First-principles data

When Zn2MnCdBaAs2O2 (I4mm) (lattice parameters set to BaSrMnZn2As2O2 values) is calculated with HSE06 (remark: doubtful: the k-mesh, or the interpolation on it, may be too coarse), the largest spin moment on one atom is 4.418 μB. When SnFeMg (P4/nmm) (spiral magnetic structure, 90° turn angle) is calculated with WC, the largest spin moment on one atom is 2.087 μB and the energy relative to the parallel start is 56.52 meV per Fe atom. When FeLaO3 (Imma) is calculated with optB88-vdW+U+SOC, the largest spin moment on one atom is 4.392 μB and the largest orbital moment on one atom, in size is 0.017 μB. Experiment gives FeLaO3 (orthorhombic perovskite, Pnma) an ordered moment of 4.4 μB (for Fe, neutron diffraction). When Cu4As6N12O (I-43m) is calculated with HSE03, the largest spin moment on one atom is 0.633 μB.